Calculated properties

According to PET-MAD-S 1.6 (machine-learned potential), Mg3SeTe2 (space group Imm2) has an E_f of -1.20 eV atom⁻¹.
According to MACE-MPA-0 (machine-learned potential), ordered Hf0.25Ti0.75Ge0.5Si1.5 (space group P2) (+1.5% biaxial strain in the (001) plane, other dimensions held) has an energy relative to the unstrained structure of 6.895 meV per atom and an average in-plane stress (σ_xx + σ_yy)/2 (tensile > 0) of 4.655 GPa.
According to DFT-LDA, LiAuSn2 (space group P-3m1) (-1.5% uniaxial strain along [0001]) has a D(E) averaged from about 0.2 eV below to about 0.2 eV above E_F of 0.347 states/eV per atom and a mean Fermi velocity ⟨v_F⟩ of 9.713 10⁵ m/s.
According to rev-vdW-DF2, SbTaAs2F2 (space group P-6m2) has an E_f of -0.73 eV atom⁻¹.